YScSn (space group P4/nmm); PBEsol; resistivity–mean free path product in the basal plane 22.06 10⁻¹⁶ Ω m²; c-axis resistivity–mean free path product 27.71 10⁻¹⁶ Ω m²; νH 0.261; polycrystalline longitudinal sound velocity 4.729 km/s; aggregate shear-wave velocity VS 2.688 km/s; Debye temperature from elastic constants 302.0 K
PtZnAg2 (space group P-6m2); SOGGA; resistivity–mean free path product in the basal plane 7.832 10⁻¹⁶ Ω m²; c-axis resistivity–mean free path product 16.21 10⁻¹⁶ Ω m²
Sc2TiNbGe2 (space group P-4m2); PBEsol; resistivity–mean free path product in the basal plane 13.26 10⁻¹⁶ Ω m²; c-axis resistivity–mean free path product 25.13 10⁻¹⁶ Ω m²; νH 0.322
Pt2AgCu3 (space group P4/mmm); PBEsol; resistivity–mean free path product in the basal plane 7.880 10⁻¹⁶ Ω m²; c-axis resistivity–mean free path product 10.46 10⁻¹⁶ Ω m²; νH 0.349; polycrystalline longitudinal sound velocity 4.415 km/s; aggregate shear-wave velocity VS 2.129 km/s; Debye temperature from elastic constants 299.4 K
Ti2NbNi (space group P4/mmm); r2SCAN; resistivity–mean free path product in the basal plane 5.948 10⁻¹⁶ Ω m²; c-axis resistivity–mean free path product 14.56 10⁻¹⁶ Ω m²
Sr3Al (space group P4/mmm); vdW-DF2; resistivity–mean free path product in the basal plane 22.22 10⁻¹⁶ Ω m²; c-axis resistivity–mean free path product 22.22 10⁻¹⁶ Ω m²
ordered ScMg0.5Zn0.5 (space group P4/mmm), keeping the Sc2AgZn lattice; r2SCAN; resistivity–mean free path product in the basal plane 13.38 10⁻¹⁶ Ω m²; c-axis resistivity–mean free path product 13.92 10⁻¹⁶ Ω m²
LaPd2Al (space group R-3m); r2SCAN; resistivity–mean free path product in the basal plane 10.45 10⁻¹⁶ Ω m²; c-axis resistivity–mean free path product 18.65 10⁻¹⁶ Ω m²
ZrP (space group R3m); LDA; resistivity–mean free path product in the basal plane 35.95 10⁻¹⁶ Ω m²; c-axis resistivity–mean free path product 79.89 10⁻¹⁶ Ω m²
Sc2Y (space group P6/mmm); PBEsol; resistivity–mean free path product in the basal plane 11.20 10⁻¹⁶ Ω m²; c-axis resistivity–mean free path product 8.930 10⁻¹⁶ Ω m²
W (space group Im-3m), -0.5% uniaxial strain along [111]; TM; resistivity–mean free path product in the basal plane 8.922 10⁻¹⁶ Ω m²; c-axis resistivity–mean free path product 8.971 10⁻¹⁶ Ω m²; strain energy 0.396 meV/atom; axial stress under uniaxial loading (tensile positive) -1.755 GPa
SrCuNiP2 (space group I-4m2); PBEsol; resistivity–mean free path product in the basal plane 17.30 10⁻¹⁶ Ω m²; c-axis resistivity–mean free path product 16.98 10⁻¹⁶ Ω m²; νH 0.220; polycrystalline longitudinal sound velocity 5.908 km/s; aggregate shear-wave velocity VS 3.539 km/s; Debye temperature from elastic constants 469.0 K